Computed values

According to PET-OMat-S (machine-learned potential), orthorhombic Ge4ScTa [#22] has a formation energy per atom of -0.33 eV atom⁻¹.
At the DFT (LDA) level, the (001) rock-salt hafnium nitride surface (9.0 Å thick film) (remark: doubtful: it includes the strain energy of another functional's geometry) shows a γ_surf of 1.99 J/m^2.
At the WC level, the (101) facet of tetragonal InTe (indium monotelluride) [#140] (5.4 Å thick film) shows a valence band maximum below the vacuum level of 4.59 eV.
At the DFT (LDA) level, triclinic Ge2SiSn [#1] shows a theoretical energy separation between the highest filled and lowest empty states of 0.028 eV.
According to DFT (LDA), the (0001) hcp copper surface (8.3 Å thick film) has an electronic density of states near the Fermi level (within about 0.2 eV) of 0.338 states/eV per atom.
According to DFT-PBE, HfWO4 [P21] has a formation energy per atom of -2.52 eV atom⁻¹.
At the DFT-PBEsol level, the (11-20) rhombohedral Ca2IN surface [#166] (7.5 Å thick film) shows a theoretical min. direct gap of 1.418 eV.
According to DFT-PBEsol, orthorhombic Co4Fe8Ni3Pd [#25] (remark: doubtful: the cell and its end members may not have kept one structure) has a ΔE_mix vs. Pmma Fe2CoNi and Pmma Fe2CoPd of 13.06 meV per atom.